Q: What does r²SCAN+rVV10 give for the reaction O-InMe2* + O3 → O-InMe(CH2-OOOH)* (oxidant's insertion; following O-H* + InMe3 → O-InMe2* + CH4; the grafted In is bonded to one O and one OH of the surface) on bixbyite In<sub>2</sub>O<sub>3</sub>(111) with a bridging hydroxyl coverage of 3.4 OH/nm² (surface supercell of 1.78 nm²)?
A: The Bader partial charge of the reacting carbon atom at the transition state is -0.49 e and the Bader partial charge of the reacting hydrogen atom at the transition state is 0.40 e.